Computed values

1. PtAg2 (space group P2/m), (100) surface, 6.9 Å film: PET-MAD-S 1.6 (machine-learned potential) γ_surf 1.11 J/m²
2. Ta2VC2, (11-20) film, about 9 Å thick (on the ordered crystal's own axes), with Nb for the outermost Ta: PBEsol magnetic moment 0.04 μB per atom
3. Zr2TaSi2 (space group P4/mbm), (100) surface, 17.1 Å film: r²SCAN average nearest-neighbor distance 2.592 angstrom, slab thickness d between the centres of the outermost atoms 15.87 angstrom, shortest nearest-neighbor distance 2.434 angstrom
4. LaFe2Si (11-20) (space group #166), 8.1 Å thin film: HSE06 electron work function 3.57 eV
5. MgNb2S4 (001) (space group #58), 6.7 Å thin film: r²SCAN+rVV10 E_vac − E_CBM 4.08 eV
6. WGa4 (space group #229), neutral Ga interstitial (Ga(i)), 25-atom simulation cell: r²SCAN maximum host-atom displacement Δr_max 0.198 angstrom
7. W4Mo4Cr (space group #69): PET-OMat-S (machine-learned potential) (remark: without LO-TO splitting) highest optical phonon frequency at Γ 259 cm-1
8. SrInAlTe4 (space group #125): HSE12 computed energy gap 1.71 eV
9. Cs4Cu2SbBi (space group #38), neutral Sb antisite on the Bi site (SbBi), 32-atom simulation cell: PBEsol+D3(BJ) computed largest gap near E_F 0.910 eV, computed E_LUMO − E_HOMO 0.910 eV
10. TiNb2WAl12 (space group #35), neutral C interstitial (C(i)), supercell size: 48 atoms, reference: pure elements: HSE06 (remark: doubtful: it includes the strain energy of another functional's geometry) formation enthalpy 1.52 eV
11. K2PdTe2 (100) (space group #71), 8.0 Å thin film: HISS electron work function 3.26 eV
12. La4SnSb2 (space group #122), In-on-Sn substitution (InSn), 1-in-4 replacement: PBEsol density of electronic states g(E) within roughly 0.4 eV on either side of the Fermi level 0.866 states/eV per atom
13. CoPt4Ni3 (space group #12), neutral Ni vacancy (VNi) (next to 2 Co, 4 Ni and 6 Pt), 24-atom simulation cell: HSEsol density of electronic states g(E) within roughly 0.4 eV on either side of the Fermi level 0.322 states/eV per atom, DOS spin polarization near E_F -12.95 %, total magnetization of the cell 17.46 μB, maximum local spin moment 2.330 μB
14. pyrochlore Lu2Zr2O7: r²SCAN enthalpy of formation -3.76 eV/atom
15. PtPdSe2S2 (space group #12): r²SCAN+D3(BJ) enthalpy of formation -0.38 eV/atom
16. CaAlSiH (11-20) (space group #156), 10.3 Å thin film: HSE06 computed direct gap E_g,dir 1.396 eV
17. LaBrI2 (space group #11): PBEsol lowest zone-center optical phonon frequency (negative if imaginary) 58.49 cm-1
18. LiSeAsS (010) (space group #8), 10.6 Å thin film: HSEsol E_vac − E_CBM 4.16 eV
19. Nb4VMo3Cr16 (space group #215): r²SCAN average volume per atom 13.2 A^3/atom
20. Mg2SnGeN4 (space group Pmn21), Si substituting for Sn, 1 in 4: BEEF-vdW (remark: doubtful: it includes the strain energy of another functional's geometry) substitution energy -2.55 eV
21. SrHf3As4 (space group #194): r²SCAN cell length a 3.908 angstrom, c 26.54 angstrom
22. InBi (010) (space group #59), 11.3 Å thin film: HSE06 computed energy gap 0.00 eV
23. BaRuZnP, (100) film, about 8 Å thick (on the ordered crystal's own axes), with Ni for the outermost Ru: HSE06 density of electronic states g(E) within roughly 0.2 eV on either side of the Fermi level 0.323 states/eV per atom
24. ScZrBi, (001) film, around 8 Å in thickness, indices relative to the ordered structure's axes, outermost Sc exchanged for Hf: PBEsol density of electronic states g(E) within roughly 0.2 eV on either side of the Fermi level 1.119 states/eV per atom
25. Mo3VSeTe7 (space group P3m1), neutral V-on-Te antisite (site 5 of 7), 36-atom cell, from the pure elements: rev-vdW-DF2 (remark: doubtful) formation enthalpy 2.56 eV
26. Sm2O2S (space group #164): PBEsol cell length a 3.848 angstrom, c 6.612 angstrom, mass density 7.146 g/cm³, average nearest-neighbor distance 2.419 angstrom, S–neighbour distance averaged over the 6 closest atoms 2.892 angstrom; vs experiment: a = 3.885, c = 6.653 Å (powder, XRD pattern fitting), density = 6.9 g/cm³ (hexagonal)
27. FeAuZn (space group #129), Al-on-Fe substitution (AlFe), 1-in-8 replacement: vdW-DF-cx density of electronic states g(E) within roughly 0.4 eV on either side of the Fermi level 0.510 states/eV per atom, DOS spin polarization near E_F -29.59 %, total magnetization of the cell 15.97 μB, maximum local spin moment 2.396 μB
28. Ga5N2PAs2 (space group #160): PET-OMat-S (machine-learned potential) arithmetic mean of the Voigt and Reuss shear moduli 41.64 GPa, Young's modulus (Voigt–Reuss–Hill average) 106.5 GPa, C11 129.4 GPa, C12 54.32 GPa, C13 44.96 GPa, C33 181.5 GPa
29. CaCu2Al (11-20) (space group #166), 12.6 Å thin film: r²SCAN+D3(BJ) electron work function 4.07 eV
30. SnGeTe2 (010) (space group #8), 8.6 Å thin film: HISS computed energy gap 0.93 eV
31. Cd5ZnSe5Te (space group #25), Ga-on-Cd substitution (GaCd) (site 5 of 5), 1-in-10 replacement: HSE06 (remark: doubtful: it includes the strain energy of another functional's geometry) substitution energy 1.15 eV
32. CsMg2Zn2As3 (space group #115), Ba-on-Cs substitution (BaCs), 1-in-4 replacement: MACE-MPA-0 (machine-learned potential) substitution energy -0.69 eV